First-principles data

H_ad–Cr_Mo complex, free-standing 2H-phase MoTe2 single layer; HSE06 hybrid DFT (remark: the same atoms are lower as another defect; a charge is only barely stable; such values missed their lab check); ε(+/0) − E_v: 0.12 eV; E_c − ε(+/0): 1.45 eV; charge-state transition energy E(+1/0) on the absolute vacuum scale: -5.10 eV
rhombohedral YOF (space group R-3m), Se on O's site; r2SCAN with HSE06 band edges (remark: the carriers may be the host's own; a charge may not be stable; the host's gap may be too narrow; the carriers probably lie mostly on the host's atoms); ε(0/−) − E_v: 5.90 eV; E_c − ε(0/−): 0.74 eV; ε(−/2−) − E_v: 6.10 eV; E_c − ε(−/2−): 0.54 eV